Calculated properties

Task: estimate the r²SCAN+rVV10 result for SiH2(NEt2)2 adsorbed on bare β-Ga2O3(010) (molecular adsorption, coverage 0.49 nm⁻²) (remark: partly dissociated, with a bond stretched by over 18%; the surface is metastable, as it has a lower form; at best metastable, as a reacted form is lower in r2SCAN+rVV10).
Answer: net Bader charge on the adsorbate 0.54 e and vacuum level shift on adsorption -0.87 eV

Task: estimate the B3LYP-D4/C-PCM with no outer waters result for [Fe(C6H5O2)(H2O)4]⁺ dissolved in water (octahedral, quintet, ligand bound by 1 phenolic O and 1 phenolic OH, protonated at coordinated phenolic O; ligand, in any protonation state: catecholate).
Answer: highest harmonic wavenumber 3835 cm-1

Q: What does HSE06 give for a complex of La on the Zr site and La on the Zr site in m-ZrO2 (charge -1, spin 1/2, about C1 symmetry, nucleus: O with 3 Zr at 2.05 to 2.18 Å, 2.84 Å from the atom with the most spin) (remark: this charge is never the stable one)?
A: The isotropic ¹⁷O hyperfine coupling a is -5.89 MHz, the axial ¹⁷O hyperfine coupling b (A∥ = a + 2b) is -4.93 MHz, the quadrupole coupling eQVzz/h of ¹⁷O is 1.25 MHz, the field-gradient asymmetry η is 0.79, the net spin on the atom (in its Voronoi cell) is 0.027 electrons and the net s spin on the atom (in its PAW sphere) is 0.001 electrons.

Task: estimate the r2SCAN result for the nearest metal to an H on metal at an O vacancy holding two H (charge 0) in a-Ga-Zn-O (cation ratio Ga:Zn = 1:5) (remark: such values missed their lab check; a learned potential made the glass; most sites include a lasting rearrangement of the glass).
Answer: size of the quadrupole coupling C_Q of ⁶⁷Zn (mean over 10 sites where that is Zn) 21.9 MHz, size of the quadrupole coupling C_Q of ⁶⁷Zn (lowest of 10 sites where that is Zn) 14.5 MHz, size of the quadrupole coupling C_Q of ⁶⁷Zn (highest of 10 sites where that is Zn) 45.0 MHz, scatter (1σ) of the size of the quadrupole coupling C_Q of ⁶⁷Zn (over 10 sites where that is Zn) 10.9 MHz, size of the quadrupole coupling C_Q of ⁷¹Ga (mean over 6 sites where that is Ga) 13.8 MHz and size of the quadrupole coupling C_Q of ⁷¹Ga (lowest of 6 sites where that is Ga) 6.7 MHz

Q: What does r²SCAN+rVV10 give for a Si dangling bond (three O back bonds) near the SiO2/Si(001) interface (model 3) (3.6 Å into the amorphous SiO2 from interface 2, total charge 0, reaction: Si-H + NH3 → Si-NH2 + H2) (remark: one path at one site in one model; the reactants have a lower arrangement; the products have a lower arrangement; not checked against measurements)?
A: The reaction energy (final less initial state) is -0.30 eV.

Task: estimate the rev-vdW-DF2 result for the band of the bend of SiH bonded to B, C and two Si (the lower in wavenumber of 2 such; one mode per cell) at the reacting site after the step BH3(g) → BH2* + H* (at the two atoms of one dimer (bare Si and bare C)) on clean Si(001)-2×1 (2.4 nm² cell) (remark: not checked against measurements; the product may have lower forms).
Answer: infrared intensity (per cell, field normal to the surface) 0.0 km/mol

Q: What does PBEsol ΔSCF on r²SCAN+rVV10 geometries give for a surface Ru atom (bonded to 9 Ru, and to 2 C of the adsorbate; 0.1 Å above the adsorbate-free surface's top heavy atom) beside intact adsorbed 2,2,6,6-tetramethyl-3,5-heptanedione (enol) on adsorbate-free Ru(0001) (adsorption density 0.63 nm⁻²) (remark: its lab check passed, but had no case like this)?
A: The core-level Ru 3d5/2 binding energy (from the Fermi level, calibrated to one measured line) is 279.71 eV and the core-level Ru 3d5/2 binding-energy shift (relative to the substrate's own line) is -0.29 eV.

Q: What does harmonic transition-state theory on rev-vdW-DF2 give for the reaction Ir(CH2CHCHCH2)(Cp)* → Ir(CH2CHCHCH2)* + (Cp)* on Ir(111) precovered with 7.4 O per nm² (periodic surface cell of 1.61 square nanometres) (remark: this method missed its lab check on clean surfaces' barriers; any barrier to entering the layer is left out; DFT didn't follow the whole path; may be too fast, as any rise to the separated fragments isn't counted)?
A: The log10 of the reaction probability per collision from the gas (300 °C, if the layer doesn't block it) is -6.0.

Task: estimate the rev-vdW-DF2//r²SCAN+rVV10 result for the ligand transfer F* + SOCl2 → Cl* + SOFCl, which hands Cl to a top Hf atom (originally bonded to 6 F) on HfF4 (amorphous) (in-plane supercell area: 1.39 nm2) (remark: not checked against measurements; one site of one small amorphous model).
Answer: adsorption energy before reaction (negative if bound) -0.78 eV, reaction energy (from the separated reactants to the separated products) 0.23 eV, reaction energy (from the separated reactants to the adsorbed products, before desorption) -0.11 eV and desorption energy of the gaseous product 0.34 eV

Task: estimate the ωB97M-V/SMD//B3LYP-D4 result for Hf–O bond cleavage by HF in the hafnium silicate cluster model Hf(OSiH3)2(OH)-OSiH3 in aqueous solution (3 additional explicit waters, etchant concentration 1 mol/L, via initial coordination of the entering group to the metal) (remark: this method missed its lab check; the change with temperature is unreliable; the metal has fewer neighbors than in many solids, so may react far more easily than its film; the metal may hold too few waters; ωB97M-V's barriers on metals are below measured ones; forms with a further bridge, which can be much lower, were left out).
Answer: Gibbs energy barrier at 80 °C (largest rise from the reactants or any minimum reached first) 61.5 kJ/mol and log10 of the Eyring rate per bond in s⁻¹ (80 °C, 1 mol/L of etchant) 3.8

Task: estimate the r2SCAN result for an O atom (bonded to 1 In and 2 Ga at 1.83 to 2.07 Å) in a-In-Ga-O (cation ratio In:Ga = 1:5) (defect-free quenched configuration #3) (remark: such values missed their lab check; a learned potential made the glass).
Answer: quadrupole coupling C_Q of ¹⁷O 5.99 MHz and field-gradient asymmetry η 0.34

Task: estimate the TASK result for a single O vacancy near where noncrystalline Al2O3 meets the (11-20) face of ZnO (interface 2, depth 5.3 Å into a-Al2O3, 3 aluminum neighbors) (remark: one site in one model; shallow levels aren't counted; a nearby site is lower; a lower state of another sort isn't counted; a lower structure may be missing).
Answer: stable charge across the gap of ZnO 2 e

Task: estimate the r2SCAN result for the 13 O atoms (those within 4 Å of the defect) at an O vacancy (charge 0; the missing O was bonded to 2 In and 1 Ga; nearest metals In at 1.6 Å, Ga at 1.7 Å, In at 2.6 Å, In at 3.3 Å and In at 3.6 Å) in amorphous In-Ga oxide (In:Ga = 2:1) (remark: not checked against measurements; a learned potential made the glass).
Answer: mean initial-state O 1s binding-energy shift (relative to the same atoms without the defect) -0.03 eV

Task: estimate the ωB97M-V//r²SCAN+rVV10 result for the ligand transfer F* + HCl → Cl* + HF, which hands Cl to a top Ca atom (originally bonded to 7 F) on CaF2(111) (1.52 nm² cell) (remark: not checked against measurements).
Answer: adsorption energy before reaction (negative if bound) -0.26 eV, reaction energy (from the separated reactants to the separated products) -0.20 eV, reaction energy (from the separated reactants to the adsorbed products, before desorption) -0.56 eV and desorption energy of the gaseous product 0.36 eV

Task: estimate the PBEsol result for Sb_1 on Cu(110) (remark: not checked against measurements).
Answer: adsorption energy from the free atom (negative if bound) -4.445 eV

Q: What does r2SCAN give for the Ti-Ti pair (Ti on Al's site) in RuAl (Pm-3m) (CsCl type structure, 108-site supercell)?
A: The Ti-Ti distance (in the most stable configuration found) is 4.24 Å.

Task: estimate the LAK with a full core hole on r²SCAN geometries result for an O atom (of a hydroxyl; neighbours Zn at 1.93 Å (which has 4 O), Zn at 1.94 Å (4 O); H at 0.983 Å; 0.98 Å from the defect) at interstitial H (charge +1; as a hydroxyl; nearest metals Zn at 2.4 Å, Ga at 2.5 Å, Zn at 2.5 Å, In at 2.9 Å and In at 3.1 Å) in amorphous In-Ga-Zn-O (In:Ga:Zn = 3:2:1) (broadening of 1 eV, energy axis shifted so the ZnO peak matches experiment) (remark: such values missed their lab check; a learned potential made the glass).
Answer: onset of the O K-edge absorption (where the cross-section reaches 0.25 Mb) 533.42 eV, centroid of the O K-edge absorption (over 528 to 548 eV) 539.48 eV, peak energy of the O K-edge absorption (1st of 3 peaks) 538.1 eV, peak energy of the O K-edge absorption (2nd of 3 peaks) 540.6 eV and peak energy of the O K-edge absorption (3rd of 3 peaks) 543.6 eV

Task: estimate the r²SCAN+rVV10 result for a shorted capacitor of wurtzite AlN (0001) between RuAl(110) electrodes (8 cation planes thick, CsCl-type RuAl strained to fit the film, abrupt single-domain model, polarized from bottom to top, with one N moved from the film's outermost layer into the electrode at the bottom interface, one per 83 Å², neutral cell) (remark: not checked against measurements; the electrode is strained by up to 6.2%).
Answer: energy to move that N into the electrode 2.40 eV, number of electrons that the defect gives the bottom electrode's own atoms (Bader) 0.14, number of electrons that the defect gives the top electrode's own atoms (Bader) -0.17, Bader charge of the moved N -1.57 e and depth of the moved N past the electrode's first metal plane 1.90 Å

Task: estimate the RPBE at r²SCAN's lattice result for a complex of Mg on the B site and C on the B site in cubic BN (F-43m) (charge -2, C1 symmetry, local vibrational mode: the only one) (remark: may lie within the host's longitudinal optical band).
Answer: harmonic wavenumber 1342 cm-1

Task: estimate the r²SCAN ΔSCF result for a Zn atom (neighbours O at 2.01, 2.01 and 2.02 Å; H at 1.75 Å; nearest metal Ga at 2.86 Å; 1.75 Å from the defect) at an O vacancy holding two H (charge 0; as two H on metals; the missing O was bonded to 1 Ga and 3 Zn; nearest metals Ga at 1.6 Å, Zn at 2.1 Å, Zn at 2.2 Å, Zn at 2.7 Å and Zn at 3.4 Å) in amorphous In-Ga-Zn-O (In:Ga:Zn = 1:3:6) (remark: not checked against measurements; a learned potential made the glass).
Answer: core-level Zn 2p binding-energy shift (relative to its element's mean in the defect-free film) 0.58 eV

Q: What does HSE06 give for an As dangling bond (backed by two Ga and one Al) with added H near the interface of Al2O3 on As-terminated GaAs(001) (1.0 Å into the GaAs from interface 2, the lower As-terminated (001) face of GaAs against Al2O3) (remark: one site in one model; one charge is only metastable; a lower structure may be missing; a nearby site is lower; a lower state of another sort isn't counted; this method missed its lab check)?
A: The transition level above valence band of GaAs (+1/0) is -0.35 eV.

Task: estimate the HISS result for interstitial H in amorphous In-Sn-Zn oxide (In:Sn:Zn = 4:1:1) (mean over sites, Fermi level at the conduction band minimum, against ½H2) (remark: a learned potential made the glass; not checked against measurements; some of its traps are shallow in r2SCAN, and may ionise in a larger cell).
Answer: formation energy (charge -1) 0.67 eV

Task: estimate the r²SCAN+rVV10 result for a freestanding (-111)-oriented monoclinic Hf0.5Zr0.5O2 (P21/c) thin film with a thickness of 6 cation layers (Hf and Zr in alternate planes, with 2 H2O taken up on each face, doped with 1 Si for Hf per 44 Å² cell, dopants in the middle layers) (remark: not checked against measurements; sensitive to the arrangement of H; its sign can depend on which middle layer the dopants took).
Answer: change on doping in the vacuum-level step (face with the higher vacuum level before doping minus face with the lower vacuum level before doping) -0.48 eV

Task: estimate the r²SCAN+rVV10 result for the reaction CoCp(CO)2 → Co(C5H5)(CO)* + CO (neutral ligand's displacement) on (0001)-oriented α-Al2O3 with a hydroxylated surface, 15.3 bridge-bonded OH per nm² (1.37 nm² simulation cell) (remark: not checked against measurements; a spin crossing wasn't calculated).
Answer: overall barrier (largest rise from any state to a later one, desorption included) 1.88 eV

Task: estimate the HSE06-D3(BJ) on r²SCAN+rVV10 geometries result for one N atom on free-standing graphene with a Stone-Wales defect (at the TS for diffusion through the layer) (remark: bonds of the sheet break open).
Answer: net spin moment 1 μB

Q: What does r²SCAN on r²SCAN+rVV10 geometries give for a surface O atom (bonded to Si, and to Ni of the adsorbate; accepting an H bond from O; level with the adsorbate-free surface's top heavy atom) beside the adsorbed product of the step O-H* + Ni(iPr-amd)2 → O-Ni(iPr-amd)* + HiPr-amd (iPr-amd = N,N'-diisopropylacetamidinato) on α-cristobalite SiO2 (101) with silanol number αOH = 4.9 nm⁻² (single silanols) (adsorption density 0.61 nm⁻²) (remark: the product may have lower forms)?
A: The Bader charge of O (ground state) is -1.46 e and the Bader charge of O (with the core hole, counting its charge) is -0.84 e.

Q: What does PBEsol give for interstitial fluorine at the (113)[1-10] Σ11 symmetric tilt grain boundary of fluorite CoSi2 (one segregated atom for every 0.94 nm² of boundary) (remark: not checked against measurements; it's nearly two separate defects in one place; on the faces it's nearly two separate defects; the fracture surfaces are metastable)?
A: The Rice-Wang change in the work of separation per solute atom (negative if embrittling) (solute left where the cleavage finds it) is -1.28 eV.

Task: estimate the HSE06 result for V_O near an interface of Hf0.5Zr0.5O2/SiO2/Si(001) (1.0 Å deep in a-SiO2 on the lower Si(001) face, interface 4, 2 Si neighbours) (remark: one site in one model; one charge is only metastable; this method missed its lab check).
Answer: transition level above valence band of Si (+1/0) -1.01 eV, transition level below conduction band of Si (+1/0) 2.14 eV, transition level above valence band of amorphous Hf0.5Zr0.5O2 (+1/0) 2.28 eV, transition level below conduction band of amorphous Hf0.5Zr0.5O2 (+1/0) 3.03 eV, transition level above valence band of amorphous SiO2 (+1/0) 2.78 eV and transition level below conduction band of amorphous SiO2 (+1/0) 4.69 eV

Task: estimate the r²SCAN+rVV10 result for a C atom (in CH3; bonded to 3 H, and to 3 Rh of the surface; one of 2 alike) of the adsorbed product of the step AlMe2* → AlMe* + Me* (earlier: AlMe3 monomer dissociates at its bond to Me) on adsorbate-free Rh(111) (adsorption density 1.01 nm⁻²) (remark: the product may have lower forms).
Answer: bond length C-H 1.11 Å, shortest bond length C-Rh (to the surface) 2.25 Å, longest bond length C-Rh (to the surface) 2.27 Å and height above the adsorbate-free surface's top heavy atom 1.7 Å

Task: estimate the HSE06 result for Ru on the Ge site in rutile GeO2 (P4_2/mnm) (charge +1, spin 3/2, about D2h symmetry, nucleus: Ru with 6 O at 1.91 to 1.94 Å, part of the defect and with the most spin) (remark: transition-metal guests' couplings missed their lab check; the orbital term is left out, and may be large).
Answer: isotropic ¹⁰¹Ru hyperfine coupling a 64.5 MHz and axial ¹⁰¹Ru hyperfine coupling b (A∥ = a + 2b) -1.89 MHz

Task: estimate the r2SCAN result for a freestanding 3 nm (10-10) film of trigonal Pd2Al3 (P-3m1) (25 atomic layers, Al-terminated on both sides, T = 300 K, transport along [0001]) (remark: not checked against measurements).
Answer: ballistic conductance per width 12.7 G₀/nm, ballistic conductance per cross-sectional area 0.329 ×10¹⁵ S/m², ratio to the bulk's ballistic conductance per area 0.757 and ratio to the bulk's conductivity (at the same constant relaxation time) 0.709

Task: estimate the r²SCAN + one-dimensional multiphonon theory with HSE06 coupling result for a complex of a H interstitial defect and a H interstitial defect in β-Si3N4 (P6_3/m) (total magnetization (μB): 0 for q = +2, 1 for q = +1) (remark: one charge is never the lowest (negative U); the pair isn't bound at some charges; one vibration describes it poorly; from an extrapolated curve; other routes probably dominate; such values missed their lab check badly, and real capture can be far faster).
Answer: direct multiphonon capture cross-section at 300 K (electron capture at charge +2) 5.2e-15 cm²